When Nb3Mn8Zn (No. 8) is calculated with r2SCAN, the states at the Fermi level per eV per atom of its element (Nb 4d) is 0.81, the states at the Fermi level per eV per atom of its element (Mn 3d) is 0.61 and the states at the Fermi level per eV per atom of its element (Zn 3d) is 0.016.

We ran r2SCAN+U on CaNi2O4 (No. 62) and found that its states at the Fermi level per eV per atom of its element (Ca 3d) is 0.044, its states at the Fermi level per eV per atom of its element (Ni 3d) is 0.28 and its states at the Fermi level per eV per atom of its element (O 2p) is 0.32.

We ran r2SCAN on LaVSn3 (P63/mmc) and found that its states at the Fermi level per eV per atom of its element (La 5d) is 0.039, its states at the Fermi level per eV per atom of its element (La 4f) is 0.016, its states at the Fermi level per eV per atom of its element (V 3d) is 0.15, its states at the Fermi level per eV per atom of its element (Sn 5s) is 0.001 and its states at the Fermi level per eV per atom of its element (Sn 5p) is 0.034.

We ran r2SCAN on Y3Pd8In (No. 160) and found that its states at the Fermi level per eV per atom of its element (Y 4d) is 0.67, its states at the Fermi level per eV per atom of its element (Pd 4d) is 0.34, its states at the Fermi level per eV per atom of its element (In 5s) is 0.049 and its states at the Fermi level per eV per atom of its element (In 5p) is 0.88.

We ran r2SCAN on BaPt3GeSb (No. 63) and found that its states at the Fermi level per eV per atom of its element (Ba 5d) is 0.32, its states at the Fermi level per eV per atom of its element (Pt 5d) is 0.19, its states at the Fermi level per eV per atom of its element (Ge 4s) is 0.035, its states at the Fermi level per eV per atom of its element (Ge 4p) is 0.34, its states at the Fermi level per eV per atom of its element (Sb 5s) is 0.075 and its states at the Fermi level per eV per atom of its element (Sb 5p) is 0.42.

When Ti5Ta2Nb (No. 42) is calculated with r2SCAN, the states at the Fermi level per eV per atom of its element (Ti 3d) is 1.11, the states at the Fermi level per eV per atom of its element (Ta 5d) is 0.89 and the states at the Fermi level per eV per atom of its element (Nb 4d) is 1.06.

We ran r2SCAN on VCoNiRh (No. 47) and found that its states at the Fermi level per eV per atom of its element (V 3d) is 0.62, its states at the Fermi level per eV per atom of its element (Co 3d) is 0.54, its states at the Fermi level per eV per atom of its element (Ni 3d) is 0.25 and its states at the Fermi level per eV per atom of its element (Rh 4d) is 0.25.

When AgHf4S8 (F-43m) is calculated with r2SCAN, the states at the Fermi level per eV per atom of its element (Ag 4d) is 0.016, the states at the Fermi level per eV per atom of its element (Hf 5d) is 0.73 and the states at the Fermi level per eV per atom of its element (S 3p) is 0.059.